First-principles data

- amorphous InGaZnO4, In atom (neighbours O at 2.08, 2.10, 2.23, 2.26 and 2.28 Å; nearest metal Zn at 3.03 Å; 6.22 Å from the defect) at an O vacancy holding one H (charge 0; as H on metal; the missing O was bonded to 1 Ga and 2 Zn; nearest metals Ga at 1.9 Å, Zn at 1.9 Å, Zn at 2.2 Å, Zn at 3.4 Å and Ga at 3.8 Å): HSE06 on r2SCAN geometries (remark: a learned potential made the glass; it may ionize in a larger cell; this form is never the stable one in HSE06) atomic s spin population ρs in the PAW sphere 0.002 electrons, on-site p spin magnetisation within the PAW radius 0.000 electrons, on-site d spin population (PAW sphere) 0.000 electrons